Calculated properties

GGA-PBEsol predicts that Ga₂SeTe (#46) (+1.5% (001) biaxial strain) has a strain energy E_s of 2.115 meV atom⁻¹ and an average in-plane stress (tensile positive) of 1.012 GPa.

PET-MAD-S 1.6 (machine-learned potential) gives potassium tantalum bromide (K₂TaBr₆) (#225) (+1.5% (001) biaxial strain) a strain energy E_s of 0.710 meV atom⁻¹ and an average in-plane stress (tensile positive) of 0.236 GPa.

r2SCAN+D3(BJ)-ATM gives C₂H₆Hg (#14) ([001]–[010] shear strain: +3.38%) a strain energy E_s of 0.268 meV atom⁻¹ and a shearing stress (τ) of 0.206 GPa.

PET-MAD-S 1.6+D3(BJ) (machine-learned potential) predicts that Ca₆LiN₃Na₂Se₃ (#12) (+1.5% (100) biaxial strain) has a strain energy E_s of 3.682 meV atom⁻¹ and an average in-plane stress (tensile positive) of 1.971 GPa.

r²SCAN gives Zr4NO (I41md) (-2% uniaxial strain along [001]) a strain energy E_s of 6.498 meV atom⁻¹ and a σ (uniaxial, tension positive) of -6.509 GPa.

HSE12s predicts that the Fe-Pt compound FePt₃ (#139) (-0.75% (001) biaxial strain) (remark: doubtful) has a strain energy E_s of 1.653 meV atom⁻¹ and an average in-plane stress (tensile positive) of -2.254 GPa.

SevenNet-0 (machine-learned potential) gives TaNbAsP (Cm) (+3% shear strain between [100] and [010]) a strain energy E_s of 2.880 meV atom⁻¹ and a shearing stress (τ) of 1.824 GPa.

PET-OMat-S+D3(BJ) (machine-learned potential) predicts that double perovskite La₂LiO₆Ru (+1% strain applied along the [100] axis) has a strain energy E_s of 0.487 meV atom⁻¹ and a σ (uniaxial, tension positive) of 1.301 GPa.

MACE-MPA-0 (machine-learned potential) predicts that Al₂As₇Ga₅InSb (#6) (-0.5% strain applied along the [001] axis) has a strain energy E_s of 0.183 meV atom⁻¹ and a σ (uniaxial, tension positive) of -0.469 GPa.

r²SCAN gives ilmenite-type ZnGeO3 (R-3) (+1.5% shear strain between [0001] and [1-100]) a strain energy E_s of 0.218 meV atom⁻¹ and a shearing stress (τ) of 0.440 GPa.

SevenNet-0 (machine-learned potential) gives Al₂CIrNi₄Ru (#123) (+1.2% strain applied along the [110] axis) a strain energy E_s of 0.895 meV atom⁻¹ and a σ (uniaxial, tension positive) of 2.006 GPa.

rev-vdW-DF2 gives SbSe₂ (#12) ((001) in-plane biaxial strain of +3%, no out-of-plane cell relaxation) a strain energy E_s of 8.441 meV atom⁻¹ and an average in-plane stress (tensile positive) of 1.517 GPa.

GGA-PBEsol predicts that K2AuCuSe2 (C2/m) (+1.5% biaxial strain in the (010) plane) has a strain energy E_s of 2.188 meV atom⁻¹ and an average in-plane stress (tensile positive) of 0.793 GPa.

PET-OMAD-S (machine-learned potential) predicts that the Ag-Cu compound Ag₅Cu₃ (#107) (-3% strain applied along the [100] axis) has a strain energy E_s of 2.927 meV atom⁻¹ and a σ (uniaxial, tension positive) of -1.866 GPa.

r²SCAN predicts that Na3GaI4 (I4/mmm) (+3% uniaxial strain along [110], other dimensions held) has a strain energy E_s of 2.350 meV atom⁻¹ and a σ (uniaxial, tension positive) of 0.790 GPa.

GGA-PBEsol gives zirconium lead phosphide (Zr₂PbP) (#194) (-1.5% (101̄0) biaxial strain) a strain energy E_s of 2.604 meV atom⁻¹ and an average in-plane stress (tensile positive) of -1.528 GPa.

PET-OMAD-S (machine-learned potential) predicts that In2Ge2O7 (Fd-3m) (+1.5% biaxial strain in the (111) plane) has a strain energy E_s of 3.898 meV atom⁻¹ and an average in-plane stress (tensile positive) of 3.862 GPa.

MACE-MPA-0+D3(BJ) (machine-learned potential) gives kesterite Cu₂S₄SnZn (-3.6% strain applied along the [110] axis) a strain energy E_s of 5.790 meV atom⁻¹ and a σ (uniaxial, tension positive) of -2.627 GPa.

rMS-RPBEl predicts that BCaNPd (#129) (+3% (110) biaxial strain) (remark: doubtful) has a strain energy E_s of 19.70 meV atom⁻¹.

r2SCAN+D3(BJ) gives S₃Se₅W₄ (#8) (+1.5% strain applied along the [010] axis) a strain energy E_s of 2.702 meV atom⁻¹ and a σ (uniaxial, tension positive) of 2.963 GPa.

PET-OMAD-S (machine-learned potential) predicts that monoclinic BiO₃Sr (+3% (010) biaxial strain) has a strain energy E_s of 14.60 meV atom⁻¹ and an average in-plane stress (tensile positive) of 4.851 GPa.

r²SCAN predicts that Cu3Sn (P63/mmc) (-1.2% biaxial strain in the (11-20) plane) has a strain energy E_s of 2.099 meV atom⁻¹ and an average in-plane stress (tensile positive) of -1.980 GPa.

TPSS predicts that InSb-I (+0.8% (110) biaxial strain) has a strain energy E_s of 0.646 meV atom⁻¹ and an average in-plane stress (tensile positive) of 0.583 GPa.

GGA-PBEsol predicts that Pb₂SSe (#123) (-1.5% (001) biaxial strain) has a strain energy E_s of 6.273 meV atom⁻¹ and an average in-plane stress (tensile positive) of -2.530 GPa.

MACE-MPA-0 (machine-learned potential) predicts that Cd5Hg3Se6Te2 (R3m) (-1.5% uniaxial strain along [1-100]) has a strain energy E_s of 0.824 meV atom⁻¹ and a σ (uniaxial, tension positive) of -0.535 GPa.

r²SCAN predicts that Al₂Ga₄PSb₅ (#156) (uniaxial strain ∥ [11̄00]: +2.25%, transverse dimensions constant) has a strain energy E_s of 4.525 meV atom⁻¹ and a σ (uniaxial, tension positive) of 2.345 GPa.

CHGNet 0.3.0 (machine-learned potential) predicts that NaCl-type MgTe (+1% strain applied along the [001] axis) has a strain energy E_s of 0.237 meV atom⁻¹ and a σ (uniaxial, tension positive) of 0.266 GPa.

MACE-MPA-0 (machine-learned potential) predicts that rubidium technetium oxide (Rb₃TcO₄) (#121) (-2% strain applied along the [100] axis) has a strain energy E_s of 1.240 meV atom⁻¹ and a σ (uniaxial, tension positive) of -0.874 GPa.

GFN1-xTB (tight binding) gives Ga6PAs5 (C2) (+3% uniaxial strain along [100]) a strain energy E_s of 4.619 meV atom⁻¹ and a σ (uniaxial, tension positive) of 2.095 GPa.

GGA-PBEsol predicts that paratellurite (O₂Te) (+2% strain applied along the [001] axis) has a strain energy E_s of 1.812 meV atom⁻¹ and a σ (uniaxial, tension positive) of 2.060 GPa.

r²SCAN gives rhombohedral LaAlO3 (R-3c) (-1% biaxial strain in the (10-10) plane) a strain energy E_s of 3.098 meV atom⁻¹ and an average in-plane stress (tensile positive) of -4.439 GPa.

r²SCAN gives Li6PO5I (F-43m) (+3% biaxial strain in the (001) plane) a strain energy E_s of 6.808 meV atom⁻¹ and an average in-plane stress (tensile positive) of 3.460 GPa.